First-principles data

## 4H-SiC, O_{i}, 4H polytype, charge -1, spin 1/2, about Cs symmetry, nucleus: C with 4 Si at 1.88 to 1.90 Å, 3.6 Å from the atom with the most spin
r2SCAN on HSE06 geometries results
remark: this charge is never the stable one; probably depends on the cell's size; in a test radical the isotropic part was over 25% off the all-electron value
¹³C Fermi contact term a: 30.7 MHz
¹³C anisotropic hyperfine parameter b (A∥ = a + 2b): 0.31 MHz

## diamond (C), nearest-neighbor C_{i}–C_{i} pair, charge +1, spin 1/2, about C2h symmetry, nucleus: C with 4 C at 1.51 to 1.55 Å, 2.13 Å from the atom with the most spin, mean of 4 alike
HSE06 results
¹³C Fermi contact term a: 32.0 MHz
¹³C anisotropic hyperfine parameter b (A∥ = a + 2b): 4.13 MHz
spin density integrated over the atom's Voronoi cell: 0.030 electrons
s-orbital spin population in the atom's PAW sphere: 0.005 electrons
p-projected spin magnetization within the atom's PAW sphere: 0.019 electrons